Simulation summary

* (10-10)-oriented Al<sub>3</sub>PdMg<sub>3</sub>Ge<sub>2</sub> surface (No. 189), 5.8 Å thin film: GGA-PBEsol E<sub>surf</sub> 1.07 J/m²
* (100)-oriented Hg<sub>2</sub>CdS<sub>3</sub> surface (No. 44), 10.4 Å thin film: WC (remark: doubtful: it includes the strain energy of another functional's geometry) E<sub>surf</sub> 0.37 J/m²